Computed values

| Compound | Space group | Case | Functional | Result |
|---|---|---|---|---|
| white tin (Sn) | - | +1.2% biaxial strain in the (100) plane | r2SCAN meta-GGA | electronic density of states near the Fermi level (within about 0.2 eV) 0.442 states/eV per atom; average Fermi velocity 13.13 10⁵ m/s; orientationally averaged unscreened plasma frequency 8.937 eV; product of resistivity and electron mean free path, averaged over directions 8.822 10⁻¹⁶ Ω m²; strain energy per atom 1.255 meV per atom; ⟨σ_∥⟩ (tension positive) 0.729 GPa |
| InKC₂O₆ | R3̄ | +1.6% biaxial strain in the (0001) plane | PET-MAD-S 1.6 (machine-learned potential) | cell volume per atom 13.3 Å^3/atom |